Compound	Case	Method	Result
gas-phase formation of Ta(SiCl3)Cl4 and HCl from TaCl5 and SiHCl3 by silylation	-	ωB97X-D3(BJ)	d(Ta–Si) of the new bond in the first product 2.56 Å; Mayer bond order between the newly bonded Ta and Si atoms in the first product 0.85; first product's Hirshfeld charge on tantalum 0.47 e; length of the new hydrogen–chlorine bond in the second reaction product 1.28 Å; Mayer bond index for the H-Cl bond formed in the second product 0.99
gaseous Ta(SiMe3)Cl4	name: tetrachloro(trimethylsilyl)tantalum	ωB97X-D3(BJ)	Ta–Si interatomic distance 2.629 Å; center-to-ligand d_min(Ta–Cl) 2.279 Å; largest Ta–Cl separation between centre and ligand 2.300 Å; θ_min(Cl–Ta–Cl) 93 deg; largest Cl–Ta–Cl bond angle 164 deg; narrowest Cl–Ta–Si angle 80 deg